amorphous InGaZn4O7 with an amorphous Al2O3 overlayer, O atom (bonded to 3 Al at 1.81 to 1.87 Å; 2.6 Å from the defect's centre; 1.5 Å into the amorphous Al2O3 from the interface) at an O vacancy with added F (charge +1; 1.0 Å into the amorphous InGaZn4O7 from the interface) in a stack by HSE06 (remark: one small model of the interface; includes a wider rearrangement of the stack) => ground-state intrinsic atomic orbital charge q_IAO of O -0.89 e
monoclinic HfO2(001) film on an amorphous SiO2 substrate, O atom (bonded to 2 Si at 1.62 to 1.64 Å with an angle of 146°; 1.8 Å from the defect's centre; 2.6 Å into the amorphous SiO2 from the interface) at interstitial H (charge +1; 1.7 Å into the amorphous SiO2 from the interface) in a stack by HSE06 (remark: one small model of the interface) => ground-state intrinsic atomic orbital charge q_IAO of O -0.92 e
amorphous InGaZnO4 with an amorphous Al2O3 overlayer, O atom (bonded to 2 Al at 1.69 to 1.82 Å and 1 Ga at 1.84 Å; 3.2 Å from the defect's centre; 0.1 Å into the amorphous Al2O3 from the interface) at an O vacancy with added F (charge +1; 0.7 Å into the amorphous Al2O3 from the interface) in a stack by HSE06 (remark: one small model of the interface; includes a wider rearrangement of the stack) => ground-state intrinsic atomic orbital charge q_IAO of O -0.85 e
amorphous Al2O3 with an amorphous ZrO2 overlayer, O atom (bonded to 3 Al at 1.73 to 1.82 Å; 4.3 Å from the defect's centre; 3.0 Å into the amorphous Al2O3 from the interface) at an O vacancy (charge +1; spin moment 1 μB; 0.5 Å into the amorphous Al2O3 from the interface) in a stack by HSE06 (remark: one small model of the interface) => ground-state intrinsic atomic orbital charge q_IAO of O -0.92 e
amorphous InGa3Zn2O8 with an amorphous Al2O3 overlayer, O atom (bonded to 1 S at 1.67 Å and 2 Al at 1.93 to 1.99 Å; bonded to the added S; 0.1 Å into the amorphous InGa3Zn2O8 from the interface) at an O vacancy with added S (charge +2; 1.4 Å into the amorphous InGa3Zn2O8 from the interface) in a stack by HSE06 (remark: one small model of the interface; includes a wider rearrangement of the stack; an unsure alignment; atoms move off their sites) => ground-state intrinsic atomic orbital charge q_IAO of O -0.72 e
HfO2-on-SiO2 dielectric stack on the (110) surface of silicon, O atom (bonded to 3 Hf at 2.04 to 2.24 Å; 2.5 Å from the defect's centre; 4.7 Å into the amorphous HfO2 from the SiO2/HfO2 interface nearest the channel's lower face) at an O vacancy (charge +2; 4.8 Å into the amorphous HfO2 from the SiO2/HfO2 interface nearest the channel's upper face) in a stack by HSE06 (remark: one small model of the interface; includes a wider rearrangement of the stack) => ground-state intrinsic atomic orbital charge q_IAO of O -0.81 e
SiO2/Si(001) stack compressed biaxially by 1.5%, O atom (bonded to 2 Si at 1.60 to 1.64 Å with an angle of 142°; 2.7 Å from the defect's centre; 1.7 Å into the Si from the interface) at interstitial O (charge 0; 0.1 Å into the Si from the interface) in a stack by HSE06 (remark: one small model of the interface) => ground-state intrinsic atomic orbital charge q_IAO of O -0.93 e
β-phase Ga2O3(-201) with an amorphous Al2O3 overlayer, O atom (bonded to 1 H at 1.03 Å and 3 Ga at 1.92 to 2.17 Å; bonded to the added H; 5.6 Å into the β-Ga2O3 from the interface) at an O vacancy with added 2 H (charge +4; 2.5 Å into the β-Ga2O3 from the interface) in a stack by HSE06 (remark: one small model of the interface; the glass has partly ordered; includes a wider rearrangement of the stack; atoms move off their sites; the passivant doesn't stay bonded at the defect) => ground-state intrinsic atomic orbital charge q_IAO of O -0.66 e
amorphous Al2O3 on amorphous In3GaZn2O8, O atom (bonded to 3 Al at 1.76 to 1.90 Å; 3.4 Å from the defect's centre; 3.4 Å into the amorphous Al2O3 from the interface) at an O vacancy (charge 0; 2.1 Å into the amorphous Al2O3 from the interface) in a stack by HSE06 (remark: one small model of the interface) => ground-state intrinsic atomic orbital charge q_IAO of O -0.89 e